Formula, Symmetry, System, Method, Result, measured
intermetallic Fe6Co2PtNi3, Pm, -, SevenNet-0 (machine-learned potential), lowest q = 0 optical phonon frequency ν_opt (minus sign if imaginary) 93.98 cm^-1, -
neodymium zinc oxide Nd2ZnO4, I4/mmm, -, SevenNet-0 (machine-learned potential), lowest q = 0 optical phonon frequency ν_opt (minus sign if imaginary) -130.5 cm^-1, -
ScPb2TaO6, Pmm2, -, PBE, lowest q = 0 optical phonon frequency ν_opt (minus sign if imaginary) -76.73 cm^-1; mean electronic dielectric constant ε∞ 6.156; directionally averaged long-wavelength refractive index 2.481, "ScPb2TaO6 (perovskite): refractive index 2.489 (single crystal, at 590 nm, prism critical angle)"
NbBaAsO6, P312, -, PBE, lowest q = 0 optical phonon frequency ν_opt (minus sign if imaginary) 38.64 cm^-1; mean electronic dielectric constant ε∞ 4.077; directionally averaged long-wavelength refractive index 2.019; optical anisotropy Δn (ne − no) -0.316, -
W6PdZn, P4/mmm, -, PET-OMAD-S (machine-learned potential), lowest q = 0 optical phonon frequency ν_opt (minus sign if imaginary) 111.6 cm^-1, -
hafnium vanadium oxide HfVO4, P2_1/c, -, MACE-MPA-0 (machine-learned potential), lowest q = 0 optical phonon frequency ν_opt (minus sign if imaginary) -44.29 cm^-1, -
intermetallic Au2In6Bi, P-3m1, -, SevenNet-0 (machine-learned potential), lowest q = 0 optical phonon frequency ν_opt (minus sign if imaginary) 10.58 cm^-1, -
Mg2SSe, P3m1, -, PET-MAD-S 1.6 (machine-learned potential), lowest q = 0 optical phonon frequency ν_opt (minus sign if imaginary) 45.94 cm^-1, -
zinc-blende BP, F-43m, "uniaxial [110] strain of -3%, laterally clamped", CHGNet 0.3.0 (machine-learned potential), lowest q = 0 optical phonon frequency ν_opt (minus sign if imaginary) 553.3 cm^-1, -
Al2GaPAs2, Cm, -, PBEsol, lowest q = 0 optical phonon frequency ν_opt (minus sign if imaginary) 84.20 cm^-1, -
Ga2PSb, P-4m2, -, PBE, lowest q = 0 optical phonon frequency ν_opt (minus sign if imaginary) 65.83 cm^-1, -
MgZn2Se3, P3m1, -, MACE-MPA-0 (machine-learned potential), lowest q = 0 optical phonon frequency ν_opt (minus sign if imaginary) 45.83 cm^-1, -